DFT results

According to PBEsol, rhombohedral AgCuZn<sub>2</sub>(11-20) (space group R-3m, rhombohedral) (slab thickness = 8.2 Å) (remark: doubtful) has a DOS within ~0.2 eV of E<sub>F</sub> of 0.302 states/eV per atom.

At the HISS level, the (010) surface of In3Se4 (space group C2/m) (9.9 Å film) (remark: doubtful: it includes the strain energy of another functional's geometry) shows a specific surface energy of 0.19 J/m2.

According to PBEsol, a neutral cobalt vacancy (V<sub>Co</sub>) in tetragonal AsCoPd<sub>5</sub> (space group P4/mmm, tetragonal) (pure-element reservoirs, 28-atom supercell) has an E<sub>form</sub> of 0.93 eV.

According to r2SCAN, a neutral sulfur-on-copper antisite (S<sub>Cu</sub>) in rhombohedral copper disulfide (CuS<sub>2</sub>) (space group R-3m, rhombohedral) (supercell size: 24 atoms) has a DOS within ~0.4 eV of E<sub>F</sub> of 0.353 states/eV per atom.

At the r²SCAN+D3(BJ)-ATM level, a neutral magnesium vacancy (V<sub>Mg</sub>) in trigonal Al<sub>2</sub>CaMgZn<sub>2</sub> (space group P-3m1, trigonal) (pure-element reservoirs, 36-atom supercell) shows an E<sub>form</sub> of 1.06 eV.

At the HSE06 level, the (010) surface of monoclinic ytterbium tantalate (YbTaO<sub>4</sub>) (space group P2/c, monoclinic) (slab thickness = 10.7 Å) (remark: 4f levels left out) shows a calculated energy band gap of 5.76 eV.

At the MACE-MPA-0 (machine-learned potential) level, orthorhombic In<sub>2</sub>Ni(010) (space group Fddd, orthorhombic) (slab thickness = 4.7 Å) shows a specific surface energy of 0.70 J/m2.

According to HSEsol, a neutral W vacancy (V_W) in WMnO4 (space group P2/c) (supercell of 24 atoms) has a calculated largest eigenvalue gap in the neighborhood of the Fermi level of 1.713 eV, a calculated electronic gap between occupied and empty levels of 1.713 eV, a net spin magnetic moment per cell of 14 Bohr magnetons and a maximum local spin moment of 3.841 Bohr magnetons.